| Crystal | Method | Shortest distance across [Å] | Interface dipole [eV] |
|---|---|---|---|
| cubic BaF<sub>2</sub>(111) with a trigonal PtSe<sub>2</sub>(0001) overlayer | r2SCAN+rVV10 | 3.07 | 0.30 |
| tetragonal Si<sub>3</sub>Ge(210) [diamond structure (310)] with a tetragonal Nb<sub>5</sub>Se<sub>4</sub>(110) overlayer | r2SCAN+rVV10 | 2.57 | -0.98 |
| Fm-3m ZrN(100) on P-3m1 La2O3(0001) | r2SCAN+rVV10 | 2.10 | -0.09 |
| tetragonal AgGaS<sub>2</sub>(101) with a cubic CoSi(110) overlayer | r2SCAN+rVV10 | 2.15 | 0.34 |